DFT results

- In₂Ga₂P₃As (space group Pmm2), +2% uniaxial strain along [100]: DFT-PBEsol m_h* (harmonic average over directions) 0.116 m_e, energy relative to the unstrained structure 2.789 meV atom⁻¹, longitudinal stress in uniaxial tension (+) or compression (−) 1.947 GPa